Computed values

When MgCdCo4O6 in P3m1 is calculated with CHGNet 0.3.0 (machine-learned potential), the volume per atom is 13.0 Å^3/atom.
When Li2LaIn in Fm-3m is calculated with GGA-PBEsol, the DOS near EF (about ±0.2 eV) is 0.291 states/eV per atom and the ⟨vF⟩ is 3.702 10⁵ m/s.
We ran GGA-PBE on ZrSiC2 in P6_3mc (-0.75% biaxial strain in the (0001) plane) and found that its conduction-band effective mass is 0.49 m_e.
When ordered NaCl0.8Br0.2 in R-3m is calculated with GGA-PBEsol, the volume per atom is 22.7 Å^3/atom.
We ran LDA on an isolated sheet of PtTiS3Se (on the lattice of SnPtS3Se) (remark: doubtful) and found that its CBM depth below vacuum is 5.64 eV.
When InLiCs2Cl6 in P4/mmm (+1.2% uniaxial strain along [110]) is calculated with PET-MAD-S 1.6+D3(BJ) (machine-learned potential), the E(ε) − E(0) is 0.527 meV per atom and the axial stress under uniaxial loading (tensile positive) is 0.499 GPa.
When WTi in Pm-3m is calculated with SevenNet-0 (machine-learned potential) (remark: without LO-TO splitting), the highest Γ-point phonon frequency is 162 1/cm.
We ran MACE-MPA-0 (machine-learned potential) on Co2RhNi in R-3m and found that its single-crystal elastic constant C44 is 93.03 GPa, its isotropic Poisson ratio (VRH) is 0.277, its longitudinal sound velocity vl (polycrystalline) is 6.015 km s⁻¹, its transverse sound velocity vt of the polycrystalline aggregate is 3.339 km s⁻¹ and its θD^el is 482.1 K.